Calculated properties

beta-Ga2O3 (C2/m), Sr on Ga's site, charge +2, spin 3/2, on the Ga site with 6 O at a mean 2.00 Å, about Cs symmetry, nucleus: Ga with 4 O at 1.81 to 1.87 Å, 3.89 Å from the atom with the most spin, mean of 2 alike | HSE (remark: a lower, rearranged state exists; a state with opposed spins is lower; the ground state is unsure; the isotropic part lacks core polarization) | gallium-69 contact hyperfine constant -18.4 MHz | b(⁶⁹Ga) (axial hf term, A∥ = a + 2b) -0.28 MHz
wurtzite GaN (P63mc), Mn on Ga's site next to Zn on Ga's site, charge +1, spin 1, about Cs symmetry, nucleus: Ga with 4 N at 1.93 to 2.03 Å, 3.2 Å from the atom with the most spin | r2SCAN on HSE06 geometries (remark: the isotropic part lacks core polarization; in a test radical the isotropic part was over 25% off the all-electron value) | gallium-69 contact hyperfine constant 24.9 MHz | b(⁶⁹Ga) (axial hf term, A∥ = a + 2b) 1.77 MHz